Formula, Symmetry, System, Functional, Remark, Result, measured
GePoO4, I41/a, -, r2SCAN meta-GGA, -, static dielectric constant 40.5, -
LaAgCd, P-62m, -, anisotropic Eliashberg theory in PBEsol, -, T_c obtained by solving the anisotropic Eliashberg equations 2.1 K, -
Al2CuHo, R-3m, -, r2SCAN meta-GGA, 4f levels left out, calculated VBM–CBM gap 0.00 eV, -
BiTl3Br6, P4_2/m, -, r2SCAN+rVV10, -, crystallographic density D_x 6.55 g/cm^3; decomposition energy (negative if stable) 11 meV/atom; cohesive energy of the solid 2.77 eV/atom, -
NbTaRb2O6, R3m, -, r2SCAN meta-GGA, -, mean atomic volume 13.5 Å^3/atom, -
LiNbF6, R-3, -, r2SCAN meta-GGA, -, mean atomic volume 13.3 Å^3/atom, -
RbCaF3, I4/mcm, -, "HSE06, of the electrons alone, at long wavelengths", -, birefringence 0.003; index of refraction 1.419, -
Zr2CH2, P-3m1, -, "r2SCAN+rVV10, from the optical spectrum", -, plasma frequency of the conduction electrons 4.36 eV, -
SbOI, C2/m, -, r2SCAN+rVV10, -, ΔH_f -0.93 eV/atom, -
ordered GeI0.5Cl1.5, Pm, -, r2SCAN meta-GGA, -, mean atomic volume 35.9 Å^3/atom, -
Al2ZnGeN4, I-4, -, r2SCAN+rVV10, -, crystallographic density D_x 4.78 g/cm^3; decomposition energy (negative if stable) 24 meV/atom; cohesive energy of the solid 5.07 eV/atom, -
ordered Na1.5Li0.5F, R-3m, -, r2SCAN+rVV10, -, ΔH_f -1.89 eV/atom, -
B2 RbCl, -, -, r2SCAN+rVV10, -, frequency of the lowest-lying optic mode at the zone centre 116 cm-1; maximum phonon frequency ω_max at Γ (with NAC) 180 cm-1; mean infrared-active phonon frequency 116 cm-1, -
Mg2OsC6N6, P-31m, -, r2SCAN+rVV10, without LO-TO splitting, ω_max(Γ) 2191 cm-1, -
GeTe, Cmc2_1, -, r2SCAN+rVV10, -, ΔH_f -0.01 eV/atom, GeTe (R3m): formation enthalpy -7.8 kcal/mol (298 K)
NbY2O4N, Pnma, -, r2SCAN+rVV10, -, ΔH_f -3.21 eV/atom, -
Pd2RbAs2, Cmcm, -, r2SCAN+rVV10, -, net magnetization 0.00 μB/atom, -
CdBrF, P4/nmm, -, G0W0 with spin-orbit coupling, -, calculated VBM–CBM gap 3.76 eV, -
Au2K4O, I4/mmm, -, r2SCAN meta-GGA, -, crystallographic density D_x 4.20 g/cm^3; decomposition energy (negative if stable) 29 meV/atom, -
AlMg4LiP4, C2/m, "gap: HSE06, wavelength: 589, thickness: 500", r2SCAN meta-GGA, -, calculated Kane energy parameter of the lowest vertical band-to-band transition 0.12 eV, -
Na7Pd3As2, P-3m1, -, r2SCAN meta-GGA, -, planar-surface α_s 49 %; plasmonic FOM (−Re ε/Im ε) at 633 nm 0.46; optical reflectivity at a wavelength of 633 nm 51 %; daylight transmittance at a film thickness of 10 nm 52 %; reflectance difference between polarizations at 633 nm 20 points; second-largest principal plasma energy ħω_p as a fraction of the largest 1, -
Pt3BaSe4, P4/m, temperature: 300, r2SCAN meta-GGA, -, "largest eigenvalue of κ_lat (r2SCAN, phonon BTE, T = 300 K) 14.08 W/mK; smallest principal value of the lattice thermal conductivity tensor at 300 K calculated with the r²SCAN functional 5.57 W/mK; κ_ph anisotropy (most conductive over least conductive direction) at T = 300 K in r2SCAN 2.5; isotropic average of the lattice thermal conductivity tensor at 300 K without isotopic disorder (phonon Boltzmann equation, r2SCAN meta-GGA) 8.62 W/mK; mean relative phonon linewidth at 300 K (r2SCAN) 0.5 %; relative coherence contribution to the lattice thermal conductivity at 300 K (BTE, r2SCAN) 1 %", -
InK3SbAs, Pmc2_1, -, r2SCAN with spin-orbit coupling, -, CBM Rashba splitting parameter calculated with r²SCAN 0.20 eV Å; single-axis share of the spin texture at the conduction band minimum in r²SCAN 96 %; r²SCAN-calculated overall uniaxial share of spin polarisation at the conduction band edge 96 %; valence-band-edge valley splitting calculated with r²SCAN 0.000 meV, -
NbZnOCl4, Cm, -, r2SCAN+rVV10, -, crystallographic density D_x 3.47 g/cm^3; decomposition energy (negative if stable) 17 meV/atom; cohesive energy of the solid 4.17 eV/atom, -